Calculated properties

When Sc2RuCu (P4/mmm) is calculated with r2SCAN, the shear modulus is 51.1 GPa, the Young's modulus is 134 GPa, the Poisson ratio is 0.31, the density is 6.32 g/cm³, the hydrostatic bulk modulus is 114 GPa and the universal anisotropy index is 0.17. When Cs3K2HgF9 (P-3m1) is calculated with HSE06, the computed band gap is 1.11 eV. We ran r2SCAN on TaNb2Mn8Al (P3m1) and found that its formation energy is -0.09 eV/atom. We ran r²SCAN+rVV10 shifted to the HSE06 gap on CsCu2AtCl2 (P21/m) and found that its onset of direct absorption at 1 per μm is 3.31 eV, its computed onset above band gap is 0.28 eV, its onset of direct absorption at 10 per μm is 3.96 eV, its direct absorption at 589 nm is 0.00 per μm and its efficiency of an ideal solar cell 0.5 μm thick by direct absorption is 2.5 %. When HfZrFeSi2 (C2/m, No. 12) is calculated with r2SCAN, the mean Bader basin volume (Hf) is 14.0 Å³, the mean Bader basin volume (Zr) is 15.3 Å³, the mean Bader basin volume (Fe) is 13.7 Å³ and the mean Bader basin volume (Si) is 18.4 Å³. We ran r²SCAN+rVV10 on rock-salt CsBr (Fm-3m) and found that its gap slope with pressure is 192 meV/GPa, its computed gap slope with log volume is -2.66 eV, its computed least direct gap slope with log volume is -2.66 eV and its hydrostatic bulk modulus is 13.9 GPa. As measured, CsBr (CsCl structure, Pm-3m) has a pressure slope of the gap of 150 meV/GPa (from shift of lowest exciton absorption peak, up to 3 kbar, UV absorption under pressure) and a bulk modulus of 15.93 GPa (293 K, adiabatic, ultrasonic pulse). When NaLi2AlF6 (R3, No. 146) is calculated with r2SCAN, the formation energy is -3.44 eV/atom. When CeOs4As12 (Im-3) is calculated with r2SCAN, the elastic constant (C11) is 294 GPa, the elastic constant (C12) is 70.8 GPa and the elastic constant (C44) is 89.6 GPa. When M'-DyTaO4 is calculated with r2SCAN, the bulk modulus is 165 GPa. When Ca2Mg3Ga2 (C2/m, No. 12) is calculated with r2SCAN, the mean Bader charge (Ca) is 1.32 e, the mean Bader charge (Mg) is 0.76 e and the mean Bader charge (Ga) is -2.46 e. We ran r2SCAN on Sr2La6Cu3TiO16 (Cmmm, No. 65) and found that its Neel temperature is 132 K, its mean field temperature is 420 K, its Curie Weiss temperature is -168 K, its magnon bandwidth is 543 meV, its fastest magnon speed is 73 km/s and its slowest magnon speed is 1.7 km/s. We ran r2SCAN on ScHfTi2As2 (I4mm, No. 107) and found that its formation energy is -1.05 eV/atom.